Simulation summary

crystal & symmetry & method & result \\
\hline
BiUTiO6 & P-31c & r²SCAN+U & absolute value of eQV_zz/h at the titanium nucleus 8.71 MHz; position of the highest-frequency peak in the titanium NQR spectrum 1.87 MHz; main component V$_{zz}$ of the EFG tensor at O 3.79 ×10²¹ V/m²; O-site field-gradient asymmetry parameter 0.65; absolute value of eQV_zz/h at the oxygen nucleus 2.34 MHz; position of the highest-frequency peak in the oxygen NQR spectrum 0.657 MHz \\
CsNiPu$_{2}$S$_{4}$ & Cmcm & DFT-r2SCAN & net magnetization 1.12 μ_B/atom \\